Simulation summary

Compound & Space group & System & Method & Result \\
\hline
Rb3Cu5Se5 & C2221 & wavelength: 633, thickness: 10 & r2SCAN+rVV10 & contrast of the reflectance between polarisations at 633 nm 6 points \\
orthorhombic TiTaO3N & P2_12_12_1, #19 & - & r2SCANh & electronic permittivity 7.15; lowest optical vibration at Γ 94 cm⁻¹; highest vibration at Γ, with the longitudinal shift 864 cm⁻¹ \\